Simulation summary

According to r²SCAN+rVV10, NiGe(101) on a Ca4P2O(001) substrate, lattice match 2 (remark: this method failed a lab check: work of separation) has a W_sep of 1.34 J m-2.

According to r²SCAN+rVV10, Pnma SrNbO3(010) on P4/nmm BaHfN2(001) (remark: this method failed a lab check: work of separation) has a W_sep of 3.21 J m-2.